{"formula": "Al(acac)(CH3) → Al(CH3) + acac, all adsorbed on Pt(111)", "case": "acac: acetylacetonate", "xc": "r²SCAN+rVV10//rev-vdW-DF2", "remark": "this method puts whole depositions too far uphill", "reaction energy at infinite separation of the adsorbed species [eV]": 1.21}
{"formula": "reaction OH* → H* + O* on Si-terminated IrSi(011) (axes b < a < c) precovered with 15.3 Si per nm²", "case": "slab cell with a surface area of 1.57 nm²", "xc": "rev-vdW-DF2", "remark": "not checked against measurements; the surface itself rearranges; the layer is metastable", "reaction energy at infinite separation of the adsorbed species [eV]": -0.87}
{"formula": "amorphous HfSiO4", "case": "reaction Hf-O + CH3OH → Hf-OCH3 + H-O of one molecule with one Hf-O bond, at one 1.98 Å bond picked for a low transition state, with the attacked Hf bonded to 6 O, and the leaving O to 1 Si and 1 Hf at an angle of 142° to the bond", "xc": "r²SCAN+rVV10", "remark": "this method missed its lab check on reaction energies; a learned potential made the glass; other bonds change too; the search is unsure in glasses with a metal; the attacked bond doesn't fully break", "reaction energy relative to the gas-phase molecule and the pristine glass (negative = exothermic) [eV]": -1.29}
{"formula": "reaction cyclo[CCHCHCHCHCH]* → cyclo[CCCHCHCHCH]* + H* on Ru/Si-terminated CsCl-type RuSi(110) precovered with 12.3 Si per nm²", "case": "slab cell with a surface area of 0.97 nm²", "xc": "rev-vdW-DF2", "remark": "not checked against measurements; the surface itself rearranges", "reaction energy at infinite separation of the adsorbed species [eV]": -0.24}
{"formula": "pristine AlN(10-10)", "case": "etch step *AlCl + HCl(g) → *AlCl-Cl + H (on 1 N), where Cl is shared with Al (HCl splitting its H-Cl bond; once the site has reacted with 1 HCl), A_cell = 0.93 nm²", "xc": "HSE06-D3(BJ)//r²SCAN+rVV10", "remark": "not checked against measurements; other bonds change too; the product isn't quite the equation's", "product energy minus the sum of the isolated reactant energies [eV]": -2.97}
{"formula": "reaction Ta((CH3)3CN)(N(CH3)2)2(NH2)* → Ta((CH3)3CN)(N(CH3)2)2(NH)* + H* on N-terminated ε-TaN(10-11)", "xc": "rev-vdW-DF2", "remark": "this method puts whole depositions too far uphill", "reaction energy at infinite separation of the adsorbed species [eV]": -0.62}
{"formula": "Al(CH3CH(CH2)CH3)Cl* ⟶ Al(CH3CH(CH2)CH3)* + Cl* over the Al termination of D023-type ZrAl3(110)", "xc": "r²SCAN+rVV10//rev-vdW-DF2", "remark": "this method puts whole depositions too far uphill", "reaction energy at infinite separation of the adsorbed species [eV]": 0.03}
{"formula": "(110) surface of silicon with every outermost atom terminated by a single hydrogen atom", "case": "etch step (*Si)SiF3 → *SiF + SiF2(g) (SiF2 leaving; once the site has reacted with 2 HF), A_cell = 1.25 nm²", "xc": "HSE06-D3(BJ)//r²SCAN+rVV10", "remark": "not checked against measurements; may include the relief of strain in an etched pit", "ΔE to the adsorbed products, before desorption [eV]": 0.75}